Simulation summary

Within GGA-PBEsol, Mo₃MnAl₂C₂ (11-20) [P3m1] (5.9 Å film) is found to have a density of states within about 0.2 eV of the Fermi energy of 0.809 states/eV per atom, a spin polarisation near the Fermi level of -7.59 % and a maximum local spin moment of 2.289 Bohr magnetons. Pd₄Au₂Cu₅ (100) [C2/m] (19.2 Å film) was studied in OFR2 (remark: doubtful), where its density of states within about 0.2 eV of the Fermi energy equals 0.342 states/eV per atom. Ba₂SrMg (110) [P4mm] (12.0 Å film) was studied in DFT-LDA (remark: doubtful), where its density of states within about 0.2 eV of the Fermi energy equals 0.999 states/eV per atom. Within MS-B86bl, Ni₃CuAl₂ [P4/mmm] is found to have a density of states within about 0.2 eV of the Fermi energy of 0.505 states/eV per atom.